Calculated properties

## hexagonal LaPdGa (P-6m2)
r²SCAN+SOC results
atomic volume: 23.0 Å3/atom

## monoclinic Sc4Ga5Si3 (Cm)
r²SCAN+D3(BJ) results
atomic volume: 17.3 Å3/atom

## tetragonal La2Y2O (P4/mmm)
r²SCAN+D3(BJ) results
atomic volume: 26.5 Å3/atom

## triclinic V10NiPt (P-1)
HSE12 results
atomic volume: 12.8 Å3/atom